DFT-r2SCAN gives the (101) tetragonal VW$_{2}$Mo$_{5}$ surface (I4/mmm) (WMo$_{3}$-terminated, with VWMo$_{2}$ beneath) a work function of 4.6 eV.
DFT-r2SCAN gives the (210) cubic Ti$_{3}$VN$_{4}$ surface (Pm$\bar{3}$m) (terminated by VN (out of TiVN$_{2}$), with Ti$_{2}$N$_{2}$ beneath) a work function of 3.3 eV.
DFT-r2SCAN gives the (111) cubic PrNi$_{4}$Cd surface (F$\bar{4}$3m) (Cd-terminated, with 3 Ni beneath) a work function of 3.8 eV.
DFT-r2SCAN gives the (001) orthorhombic Pd$_{3}$Se surface (Cmcm) (Pd-terminated, with Pd$_{2}$Se beneath) a work function of 4.4 eV.
DFT-r2SCAN gives the (112) tetragonal Sr$_{2}$Zn$_{4}$InGe$_{3}$ surface (P$\bar{4}$m2) (Ge-terminated, with Zn beneath) a work function of 3.8 eV.
DFT-r2SCAN predicts that the (100) surface of MgZrZnGa (Pmmm) (ending in MgZr over ZnGa) has a work function of 4.0 eV.
DFT-r2SCAN predicts that the (001) tetragonal CuGa$_{2}$S$_{4}$ surface (P$\bar{4}$2m) (Cu-terminated, with 2 S beneath) has a work function of 5.6 eV.
DFT-r2SCAN gives an Ag1 Cu4 Ho1(1 1 1) slab (F4̄3m, cubic) (outermost layer Ag, subsurface Cu) a work function of 4.4 eV.
DFT-r2SCAN predicts that the (100) orthorhombic LaSi surface (Cmcm) (LaSi-terminated, with LaSi beneath) has a work function of 3.2 eV.
DFT-r2SCAN gives the (0001) Nb$_{2}$SnC MAX phase surface (Sn-terminated, with Nb beneath) a work function of 5.0 eV.
DFT-r2SCAN gives the (001) orthorhombic ZrMnGe surface (Pnma) (terminated by a half-occupied layer of Mn, with Mn beneath) a work function of 4.0 eV.
DFT-r2SCAN predicts that the (001) orthorhombic Mn$_{2}$CoGe surface (Imm2) (MnGe-terminated, with MnCo beneath) has a work function of 4.0 eV.
DFT-r2SCAN gives the (001) tetragonal Ag$_{4}$Cu$_{3}$F$_{10}$ surface (I4/mmm) (CuF$_{2}$-terminated, with AgF, CuF$_{2}$ and Ag beneath) a work function of 5.5 eV.
r²SCAN+rVV10 predicts that the (103) tetragonal Cu$_{2}$BeGeTe$_{4}$ surface (I$\bar{4}$) (Te-terminated, with Cu, Te and Ge beneath) has a work function of 5.2 eV.
DFT-r2SCAN predicts that the (001) tetragonal LaMgNiSn$_{2}$ surface (P4/nmm) (terminated by a half-occupied layer of Sn, with La beneath) has a work function of 4.1 eV.
DFT-r2SCAN predicts that the (101) surface of Co3Ni4 (I4/mmm) (ending in Ni over Co, Ni, Co, Ni and Co) has a work function of 4.4 eV.
DFT-r2SCAN predicts that a (100)-oriented surface of monoclinic LuYO$_{2}$(O$_{2}$) (Cm) (O-terminated, with O and Y beneath) has a work function of 6.2 eV.
DFT-r2SCAN gives the (100) surface of SrCu4SbP2 (P4/mmm) (ending in SrCu2Sb over Cu2P2) a work function of 3.1 eV.
DFT-r2SCAN predicts that the (100) orthorhombic Nd$_{2}$Zn$_{5}$Sn surface (Cmcm) (Nd$_{2}$Zn$_{5}$Sn-terminated, with Nd$_{2}$Zn$_{5}$Sn beneath) has a work function of 4.0 eV.
DFT-r2SCAN gives the (101) Ruddlesden–Popper Sr$_{3}$Ru$_{2}$O$_{7}$ surface (I4/mmm) (terminated by a half-occupied layer of Sr, with O, Sr and O beneath) a work function of 2.8 eV.
DFT-r2SCAN gives the (001) anti-ThCr2Si2-type La$_{2}$BiO$_{2}$ surface (terminated by a half-occupied layer of Bi, with La beneath) a work function of 5.2 eV.
DFT-r2SCAN gives the (0001) hexagonal SrLaGa$_{4}$ surface (P6/mmm) (terminated by a half-occupied layer of Sr, with 2 Ga beneath) a work function of 1.9 eV.
r²SCAN+rVV10 predicts that the (010) orthorhombic PuTe$_{3}$ surface (Cmcm) (terminated by 2 Te, with Pu beneath) has a work function of 5.0 eV.
DFT-r2SCAN predicts that the (110) surface of YCu4In (F-43m) (ending in YCu2In over 2 Cu) has a work function of 3.8 eV.